Computed values

## CaZrWO6 [P312]
PET-OMat-S (machine-learned potential) results
second-order elastic constant C44: 37.08 GPa
isotropic Poisson ratio (VRH): 0.294
longitudinal wave speed cL in a polycrystal: 5.423 km s⁻¹
transverse sound velocity vt of the polycrystalline aggregate: 2.928 km s⁻¹
ΘD (elastic): 403.8 K

## NbCu2Al [Fm-3m]
SOGGA results
second-order elastic constant C44: 80.49 GPa
isotropic Poisson ratio (VRH): 0.376
longitudinal wave speed cL in a polycrystal: 5.556 km s⁻¹
transverse sound velocity vt of the polycrystalline aggregate: 2.474 km s⁻¹
ΘD (elastic): 347.4 K

## Sb2AlNAs2 [P-3m1]
PET-OMAD-S (machine-learned potential) results
second-order elastic constant C44: 43.68 GPa
isotropic Poisson ratio (VRH): 0.351
longitudinal wave speed cL in a polycrystal: 4.543 km s⁻¹
transverse sound velocity vt of the polycrystalline aggregate: 2.176 km s⁻¹
ΘD (elastic): 274.5 K

## La2Rh4FeP3 [P-4m2]
PET-OMat-S (machine-learned potential) results
second-order elastic constant C44: 75.78 GPa
isotropic Poisson ratio (VRH): 0.312
longitudinal wave speed cL in a polycrystal: 5.333 km s⁻¹
transverse sound velocity vt of the polycrystalline aggregate: 2.788 km s⁻¹
ΘD (elastic): 360.4 K

## LiLa2AuO2Te2 [P-4m2]
MACE-MPA-0+D3(BJ) (machine-learned potential) results
second-order elastic constant C44: 20.27 GPa
isotropic Poisson ratio (VRH): 0.332
longitudinal wave speed cL in a polycrystal: 3.659 km s⁻¹
transverse sound velocity vt of the polycrystalline aggregate: 1.833 km s⁻¹
ΘD (elastic): 222.4 K

## Ca2MgGeN [P4/mmm]
r2SCAN meta-GGA results
second-order elastic constant C44: 64.23 GPa
isotropic Poisson ratio (VRH): 0.202
longitudinal wave speed cL in a polycrystal: 6.429 km s⁻¹
transverse sound velocity vt of the polycrystalline aggregate: 3.927 km s⁻¹
ΘD (elastic): 477.8 K

## HfAgSi2 [P4/nmm]
HSE06 hybrid DFT results
second-order elastic constant C44: 82.08 GPa
isotropic Poisson ratio (VRH): 0.254
longitudinal wave speed cL in a polycrystal: 5.201 km s⁻¹
transverse sound velocity vt of the polycrystalline aggregate: 2.986 km s⁻¹
ΘD (elastic): 386.5 K

## ScMn2 [Fd-3m], on the lattice of ScOs2
DFT (PBEsol) results
second-order elastic constant C44: 45.89 GPa
largest local magnetic moment (spin contribution): 0.628 μ_B
isotropic Poisson ratio (VRH): 0.255
longitudinal wave speed cL in a polycrystal: 4.291 km s⁻¹
transverse sound velocity vt of the polycrystalline aggregate: 2.462 km s⁻¹
ΘD (elastic): 321.0 K

## GeGaBiSe [P3m1], on the lattice of GeGaSbSe
rev-vdW-DF2 results
second-order elastic constant C44: 17.29 GPa
isotropic Poisson ratio (VRH): 0.303

## GdCuO2 [P63/mmc]
SevenNet-l3i5 (machine-learned potential) results
second-order elastic constant C44: 12.56 GPa
isotropic Poisson ratio (VRH): 0.378
longitudinal wave speed cL in a polycrystal: 4.840 km s⁻¹
transverse sound velocity vt of the polycrystalline aggregate: 2.144 km s⁻¹
ΘD (elastic): 283.9 K

## Cu3Ga [Pm-3m]
HSE06 hybrid DFT results
second-order elastic constant C44: 77.88 GPa
isotropic Poisson ratio (VRH): 0.366
longitudinal wave speed cL in a polycrystal: 4.491 km s⁻¹
transverse sound velocity vt of the polycrystalline aggregate: 2.066 km s⁻¹
ΘD (elastic): 298.0 K

## MoNi4 [R-3m], on the lattice of MoPd4
EAM (force field) results
second-order elastic constant C44: 12.12 GPa
isotropic Poisson ratio (VRH): 0.392
longitudinal wave speed cL in a polycrystal: 3.502 km s⁻¹
transverse sound velocity vt of the polycrystalline aggregate: 1.479 km s⁻¹
ΘD (elastic): 200.6 K

## CsCl-type ThBi
SOGGA11 results
second-order elastic constant C44: 39.56 GPa
isotropic Poisson ratio (VRH): 0.362
longitudinal wave speed cL in a polycrystal: 2.993 km s⁻¹
transverse sound velocity vt of the polycrystalline aggregate: 1.391 km s⁻¹
ΘD (elastic): 152.4 K

## WTa5Ag2 [P-4m2]
MACE-MPA-0 (machine-learned potential) results
second-order elastic constant C44: 48.09 GPa
isotropic Poisson ratio (VRH): 0.336
longitudinal wave speed cL in a polycrystal: 3.965 km s⁻¹
transverse sound velocity vt of the polycrystalline aggregate: 1.970 km s⁻¹
ΘD (elastic): 253.4 K

## Zr3Au2 [I4/mmm]
PET-MAD-S 1.6 (machine-learned potential) results
second-order elastic constant C44: 64.00 GPa
isotropic Poisson ratio (VRH): 0.321
longitudinal wave speed cL in a polycrystal: 3.837 km s⁻¹
transverse sound velocity vt of the polycrystalline aggregate: 1.972 km s⁻¹
ΘD (elastic): 239.7 K

## Zr3Co2NiSi3 [P3m1]
MACE-MPA-0 (machine-learned potential) results
second-order elastic constant C44: 31.76 GPa
isotropic Poisson ratio (VRH): 0.381
longitudinal wave speed cL in a polycrystal: 5.532 km s⁻¹
transverse sound velocity vt of the polycrystalline aggregate: 2.425 km s⁻¹
ΘD (elastic): 318.5 K

## Nb5W4Cr [P4/mmm]
SevenNet-l3i5 (machine-learned potential) results
second-order elastic constant C44: 43.15 GPa
isotropic Poisson ratio (VRH): 0.406
longitudinal wave speed cL in a polycrystal: 4.968 km s⁻¹
transverse sound velocity vt of the polycrystalline aggregate: 1.975 km s⁻¹
ΘD (elastic): 260.3 K

## TaAg6Sb [P4/mmm]
MACE-MPA-0 (machine-learned potential) results
second-order elastic constant C44: 28.21 GPa
isotropic Poisson ratio (VRH): 0.385
longitudinal wave speed cL in a polycrystal: 3.241 km s⁻¹
transverse sound velocity vt of the polycrystalline aggregate: 1.400 km s⁻¹
ΘD (elastic): 176.9 K

## Ga2In4P5As [P3m1]
PET-OMAD-S (machine-learned potential) results
second-order elastic constant C44: 28.71 GPa
isotropic Poisson ratio (VRH): 0.290
Vickers hardness HV from an empirical formula: 4.897 GPa
longitudinal wave speed cL in a polycrystal: 4.799 km s⁻¹
transverse sound velocity vt of the polycrystalline aggregate: 2.610 km s⁻¹
ΘD (elastic): 300.2 K

## BaLuTe2Cl [P4/mmm]
PET-MAD-S 1.6 (machine-learned potential) results
second-order elastic constant C44: 13.39 GPa
isotropic Poisson ratio (VRH): 0.284
longitudinal wave speed cL in a polycrystal: 3.527 km s⁻¹
transverse sound velocity vt of the polycrystalline aggregate: 1.937 km s⁻¹
ΘD (elastic): 197.4 K

## Ti5Al3C [P6_3/mcm]
PET-OMAD-S (machine-learned potential) results
second-order elastic constant C44: 67.71 GPa
isotropic Poisson ratio (VRH): 0.250
longitudinal wave speed cL in a polycrystal: 6.868 km s⁻¹
transverse sound velocity vt of the polycrystalline aggregate: 3.966 km s⁻¹
ΘD (elastic): 533.0 K

## TaCo [P4/mmm], on the lattice of TaPd
DFT (PBEsol) results
second-order elastic constant C44: 41.52 GPa
largest local magnetic moment (spin contribution): 0.034 μ_B

## FePdCu2 [I-4m2]
MACE-MPA-0 (machine-learned potential) results
second-order elastic constant C44: 85.61 GPa
isotropic Poisson ratio (VRH): 0.338
longitudinal wave speed cL in a polycrystal: 5.079 km s⁻¹
transverse sound velocity vt of the polycrystalline aggregate: 2.511 km s⁻¹
ΘD (elastic): 356.7 K

## In2Al4N5As [P3m1]
PET-OMat-S (machine-learned potential) results
second-order elastic constant C44: 33.34 GPa
isotropic Poisson ratio (VRH): 0.335
longitudinal wave speed cL in a polycrystal: 6.356 km s⁻¹
transverse sound velocity vt of the polycrystalline aggregate: 3.163 km s⁻¹
ΘD (elastic): 437.9 K